Computed values

With DFT-r2SCAN, we obtain for CaEuCN2Br2 (Cm) an electrons per atom (filled shells, Eu 5d) of 0.9, a band centre from the valence band top (filled shells, Eu 5d) of -5.76 eV, an electrons per atom (filled shells, Eu 4f) of 7.0, a band centre from the valence band top (filled shells, Eu 4f) of -0.11 eV, an electrons per atom (filled shells, C 2p) of 1.9 and a band centre from the valence band top (filled shells, C 2p) of -7.66 eV. With DFT-r2SCAN, we obtain for Ir2CoCr (Cmcm) an electrons per atom (filled shells, Cr 3d) of 5.0, a band centre from the Fermi level (filled shells, Cr 3d) of -2.63 eV, an electrons per atom (filled shells, Co 3d) of 7.6, a band centre from the Fermi level (filled shells, Co 3d) of -3.03 eV, an electrons per atom (filled shells, Ir 5d) of 8.0 and a band centre from the Fermi level (filled shells, Ir 5d) of -3.71 eV. Calculations on AgGaO5S (C2/c) with DFT-r2SCAN yield an electrons per atom (filled shells, S 3p) of 1.2, a band centre from the valence band top (filled shells, S 3p) of -7.86 eV, an electrons per atom (filled shells, O 2p) of 4.9 and a band centre from the valence band top (filled shells, O 2p) of -4.26 eV. With DFT-r2SCAN, we obtain for MgZrPt6 (P4/mmm) an electrons per atom (filled shells, Zr 4d) of 3.0, a band centre from the Fermi level (filled shells, Zr 4d) of -3.60 eV, an electrons per atom (filled shells, Pt 5d) of 9.0 and a band centre from the Fermi level (filled shells, Pt 5d) of -3.40 eV. With DFT-r2SCAN, we obtain for Ba3Al2(HPO3)6 (R-3) an electrons per atom (filled shells, Ba 5p) of 5.9, a band centre from the valence band top (filled shells, Ba 5p) of -9.84 eV, an electrons per atom (filled shells, Al 3p) of 0.8, a band centre from the valence band top (filled shells, Al 3p) of -5.29 eV, an electrons per atom (filled shells, H 1s) of 1.1 and a band centre from the valence band top (filled shells, H 1s) of -3.69 eV. Calculations on Y2Rh3Ir2B4 (Fmmm) with DFT-r2SCAN yield an electrons per atom (filled shells, Y 4d) of 1.9, a band centre from the Fermi level (filled shells, Y 4d) of -3.27 eV, an electrons per atom (filled shells, Rh 4d) of 8.2, a band centre from the Fermi level (filled shells, Rh 4d) of -3.48 eV, an electrons per atom (filled shells, Ir 5d) of 7.8 and a band centre from the Fermi level (filled shells, Ir 5d) of -4.52 eV. With r2SCAN+rVV10, we obtain for C9H14Br2O2 (P-1) an electrons per atom (filled shells, Br 4p) of 5.1 and a band centre from the valence band top (filled shells, Br 4p) of -1.32 eV. Calculations on Cs4AsF (C2/c) with r2SCAN+rVV10 yield an electrons per atom (filled shells, F 2p) of 5.9 and a band centre from the valence band top (filled shells, F 2p) of -4.96 eV. With r2SCAN+rVV10, we obtain for C14H10N4S2 (P21/c) an electrons per atom (filled shells, C 2p) of 2.7, a band centre from the valence band top (filled shells, C 2p) of -5.55 eV, an electrons per atom (filled shells, H 1s) of 0.7, a band centre from the valence band top (filled shells, H 1s) of -7.22 eV, an electrons per atom (filled shells, N 2p) of 3.2 and a band centre from the valence band top (filled shells, N 2p) of -5.16 eV. With DFT-r2SCAN, we obtain for Ga6PtY (P4/mmm) an electrons per atom (filled shells, Y 4d) of 2.0, a band centre from the Fermi level (filled shells, Y 4d) of -2.79 eV, an electrons per atom (filled shells, Pt 5d) of 8.9, a band centre from the Fermi level (filled shells, Pt 5d) of -4.35 eV, an electrons per atom (filled shells, Ga 4s) of 1.0 and a band centre from the Fermi level (filled shells, Ga 4s) of -7.22 eV. With DFT-r2SCAN, we obtain for RbCoC4O4 (C2/c) an electrons per atom (filled shells, Rb 4p) of 6.0, a band centre from the valence band top (filled shells, Rb 4p) of -10.29 eV, an electrons per atom (filled shells, Co 3d) of 7.8, a band centre from the valence band top (filled shells, Co 3d) of -1.65 eV, an electrons per atom (filled shells, C 2p) of 2.3 and a band centre from the valence band top (filled shells, C 2p) of -5.29 eV. With DFT-r2SCAN, we obtain for In6La11Si4 (I4/mmm) an electrons per atom (filled shells, La 5d) of 2.1, a band centre from the Fermi level (filled shells, La 5d) of -1.62 eV, an electrons per atom (filled shells, La 4f) of 0.1, a band centre from the Fermi level (filled shells, La 4f) of -1.04 eV, an electrons per atom (filled shells, In 5s) of 1.2 and a band centre from the Fermi level (filled shells, In 5s) of -5.20 eV. With DFT-r2SCAN, we obtain for NiAuSn (Pnma) an electrons per atom (filled shells, Sn 5p) of 2.9 and a band centre from the Fermi level (filled shells, Sn 5p) of -3.79 eV. Calculations on Ti2HfBa3O9 (P-3m1) with DFT-r2SCAN yield an electrons per atom (filled shells, O 2p) of 5.1 and a band centre from the valence band top (filled shells, O 2p) of -1.92 eV. With r2SCAN+U+rVV10, we obtain for CrAg2Cl6 (P-1) an electrons per atom (filled shells, Ag 4d) of 9.7, a band centre from the Fermi level (filled shells, Ag 4d) of -2.69 eV, an electrons per atom (filled shells, Cr 3d) of 4.5, a band centre from the Fermi level (filled shells, Cr 3d) of -2.96 eV, an electrons per atom (filled shells, Cl 3p) of 5.4 and a band centre from the Fermi level (filled shells, Cl 3p) of -3.00 eV. With DFT-r2SCAN, we obtain for Rh2Sn3 (P63/mmc) an electrons per atom (filled shells, Rh 4d) of 8.5, a band centre from the Fermi level (filled shells, Rh 4d) of -2.43 eV, an electrons per atom (filled shells, Sn 5s) of 1.4, a band centre from the Fermi level (filled shells, Sn 5s) of -7.52 eV, an electrons per atom (filled shells, Sn 5p) of 2.4 and a band centre from the Fermi level (filled shells, Sn 5p) of -3.36 eV. With DFT-r2SCAN, we obtain for α-dysprosium sesquisulfide an electrons per atom (filled shells, Dy 5d) of 1.8, an electrons per atom (filled shells, S 3p) of 4.7 and a band centre from the valence band top (filled shells, S 3p) of -2.31 eV. With DFT-r2SCAN, we obtain for ScMoMn4 (F-43m) an electrons per atom (filled shells, Sc 3d) of 1.9, a band centre from the Fermi level (filled shells, Sc 3d) of -1.82 eV, an electrons per atom (filled shells, Mo 4d) of 5.6, a band centre from the Fermi level (filled shells, Mo 4d) of -1.56 eV, an electrons per atom (filled shells, Mn 3d) of 5.7 and a band centre from the Fermi level (filled shells, Mn 3d) of -2.89 eV. With DFT-r2SCAN, we obtain for CsAgCdO2 (Cmme) an electrons per atom (filled shells, Cs 5p) of 5.9, a band centre from the valence band top (filled shells, Cs 5p) of -8.31 eV, an electrons per atom (filled shells, Ag 4d) of 9.7, a band centre from the valence band top (filled shells, Ag 4d) of -3.52 eV, an electrons per atom (filled shells, Cd 4d) of 9.9 and a band centre from the valence band top (filled shells, Cd 4d) of -7.35 eV. Calculations on La2Cu3AgGe4 (P-4m2) with DFT-r2SCAN yield an electrons per atom (filled shells, La 5d) of 2.3, a band centre from the Fermi level (filled shells, La 5d) of -2.64 eV, an electrons per atom (filled shells, La 4f) of 0.2, a band centre from the Fermi level (filled shells, La 4f) of -1.80 eV, an electrons per atom (filled shells, Cu 3d) of 9.7 and a band centre from the Fermi level (filled shells, Cu 3d) of -3.39 eV. Calculations on Pt2Pd6Mg (P42/mnm) with DFT-r2SCAN yield an electrons per atom (filled shells, Pd 4d) of 9.3, a band centre from the Fermi level (filled shells, Pd 4d) of -2.66 eV, an electrons per atom (filled shells, Pt 5d) of 9.1 and a band centre from the Fermi level (filled shells, Pt 5d) of -2.89 eV. Calculations on Re2Tl3OBr10 (I4/mmm) with r2SCAN+rVV10 yield an electrons per atom (filled shells, O 2p) of 4.6, a band centre from the valence band top (filled shells, O 2p) of -6.05 eV, an electrons per atom (filled shells, Br 4p) of 5.3 and a band centre from the valence band top (filled shells, Br 4p) of -2.60 eV. With r2SCAN+rVV10, we obtain for Ag5LaRa2S6 (C2/m) an electrons per atom (filled shells, Ag 4d) of 9.8, a band centre from the valence band top (filled shells, Ag 4d) of -3.61 eV, an electrons per atom (filled shells, La 5d) of 1.9, an electrons per atom (filled shells, La 4f) of 0.2, a band centre from the valence band top (filled shells, La 4f) of -1.53 eV and an electrons per atom (filled shells, S 3p) of 5.1. With r2SCAN+rVV10, we obtain for C6H8I4N4Pb (C2/c) an electrons per atom (filled shells, N 2p) of 3.0, a band centre from the valence band top (filled shells, N 2p) of -7.03 eV, an electrons per atom (filled shells, H 1s) of 0.5, a band centre from the valence band top (filled shells, H 1s) of -7.82 eV, an electrons per atom (filled shells, I 5p) of 5.5 and a band centre from the valence band top (filled shells, I 5p) of -1.32 eV.